r2SCAN run on MgAl2O4 spinel [Fd-3m], (100) surface finished: IP = 6.52 eV